According to RPBE, diffusion of Hf in the plane of the coincidence interface of Cu(111) with Si-terminated 3C-SiC(111) (matched at 13:9 surface cells, rotated by 13.9°, SiC strained by -1.4% and -1.4%) (remark: the same calculation in r2SCAN missed its lab check; an idealized interface) has a migration energy of the substitutional hafnium–copper vacancy complex along [-101] of 1.19 eV and a migration energy of the substitutional hafnium–copper vacancy complex along [1-21] of 1.19 eV.